Compound & Space group & Method & Magnetic moment per atom [μB/atom] \\
\hline
FeCoP & Pnma & DFT (PBEsol) & 0.65 \\